DFT results

indium zinc oxide (amorphous, 1 In per 3 Zn), Zn atom (bonded to 4 O; 3.12 Å from the defect) at an O vacancy (charge +2; the missing O was bonded to 1 In and 3 Zn; nearest metals Zn at 2.3 Å, Zn at 2.3 Å, Zn at 2.5 Å, In at 2.5 Å and Zn at 3.1 Å)
functional: r2SCAN meta-GGA
remark: not checked against measurements; a learned potential made the glass; includes a lasting rearrangement of the glass; without the cell's charged background, about 0.2 eV higher per unit of positive charge; with the core hole its sign may differ
initial-state Zn 1s binding-energy shift (relative to its element's mean in the defect-free film): -0.05 eV
initial-state Zn 1s binding-energy shift (relative to the same atom without the defect): -0.07 eV